DFT results

cyclic C(CH3)(NCH3)N(CH3)SiH adsorbed on the Ni(111) surface / optB88-vdW//rev-vdW-DF2 (remark: the same calculation in rev-vdW-DF2 missed its lab check; some starts fell apart, so it may be short-lived) / formation energy referenced to gas-phase CH4, NH3, SiH4 and H2: 2.85 eV